Simulation summary

crystal & space group & case & theory & result \\
\hline
vacancy-ordered double perovskite Cs₂SnBr₆ & - & - & DFT (PBE) & average volume per atom 39 Å³/atom \\
AgCuAu2Sn2 & Immm & - & DFT (PBE) & cell parameter a 4.028 angstrom; length of lattice vector b 4.277 angstrom; c-axis length 13.85 angstrom; mass density 11.18 g cm⁻³; mean distance to the closest neighbouring atom 2.777 angstrom; shortest Sn–neighbor distance in the first coordination shell 2.790 angstrom \\
indium aluminum oxide InAlO₃ & R3̄c & - & revPBE & average volume per atom 11 Å³/atom \\
smithsonite (ZnCO3) & R-3c & +3% biaxial strain in the (10-10) plane, other dimensions held & mBJ & computed band-gap energy 5.9 eV \\